Calculated properties

rev-vdW-DF2 gives Ru(0001) with subsurface interstitial F (6 F adatoms per cell (10.5 nm⁻²), the most weakly bound one moved to its preferred site between 2.15 and 4.3 Å deep while the rest remain adsorbed) (remark: this method missed its lab check on pure metals) an energy relative to F on the surface of 5.84 eV.
rev-vdW-DF2 gives subsurface interstitial F under the Si-terminated CoSi2(111) surface (the most weakly bound atom of an adsorbed layer of 10.1 F atoms/nm² (5 per cell), with the others left on the surface, most stable site 2.58 to 5.16 Å deep) (remark: this method missed its lab check on pure metals; the thin clean slab is slightly more stable with its upper planes slid) an energy relative to F on the surface of 3.46 eV.
RPBE on rescaled rev-vdW-DF2 geometries gives subsurface interstitial F under the Si-terminated tetragonal MoSi2(112) surface (the most weakly bound atom of an adsorbed layer of 4.8 F atoms/nm² (4 per cell), with the others left on the surface, most stable site up to 2.15 Å deep) (remark: the same calculation in rev-vdW-DF2 missed its lab check on pure metals; a host atom moved far off its site) an energy relative to F on the surface of 3.97 eV.
r²SCAN+rVV10 on rescaled rev-vdW-DF2 geometries gives F absorbed interstitially just beneath the NiSi(111) surface with Ni/Si termination (axes b < a < c, the most weakly bound atom of an adsorbed layer of 5.2 F atoms/nm² (4 per cell), with the others left on the surface, most stable site up to 2.15 Å deep) (remark: the same calculation in rev-vdW-DF2 missed its lab check on pure metals; metastable, as a structure with another adatom moved lies lower) an energy relative to F on the surface of 4.11 eV.
RPBE on rescaled rev-vdW-DF2 geometries predicts that W(110) with subsurface interstitial F (3 F adatoms per cell (5.3 nm⁻²), the most weakly bound one moved to its preferred site between 2.15 and 4.3 Å deep while the rest remain adsorbed) (remark: the same calculation in rev-vdW-DF2 missed its lab check on pure metals) has an energy relative to F on the surface of 6.47 eV.
r²SCAN+rVV10 on rescaled rev-vdW-DF2 geometries predicts that a subsurface F interstitial at the Mo(321) stepped surface (5.4 F/nm² adlayer (3 per cell), weakest-bound atom placed in its most stable position at most 2.15 Å beneath the surface, all others adsorbed) (remark: the same calculation in rev-vdW-DF2 missed its lab check on pure metals) has an energy relative to F on the surface of 5.56 eV.
BEEF-vdW on rescaled rev-vdW-DF2 geometries predicts that Ir(111) with subsurface interstitial F (3 F adatoms per cell (5.2 nm⁻²), the most weakly bound one moved to its preferred site between 2.15 and 4.3 Å deep while the rest remain adsorbed) (remark: the same calculation in rev-vdW-DF2 missed its lab check on pure metals; metastable, as a structure with a displaced host atom lies over 1 eV lower; reference state: metastable, as a structure with another adatom moved lies lower) has an energy relative to F on the surface of 6.40 eV.
rev-vdW-DF2 gives subsurface interstitial F under the Al/Ir-terminated IrAl(110) surface (2.0 F atoms/nm², most stable site up to 2.15 Å deep) (remark: this method missed its lab check on pure metals; a whole plane shifted sideways, so it may depend on the slab's size; reference state: has an imaginary mode, so a lower structure may lie near) an energy relative to F on the surface of 4.57 eV.
r²SCAN+rVV10 on rescaled rev-vdW-DF2 geometries gives F absorbed interstitially just beneath the RhAl(110) surface with Al/Rh termination (1.3 F nm⁻², minimum-energy site for 2.15 Å ≤ depth ≤ 4.3 Å) (remark: the same calculation in rev-vdW-DF2 missed its lab check on pure metals; reference state: has an imaginary mode, so a lower structure may lie near) an energy relative to F on the surface of 4.74 eV.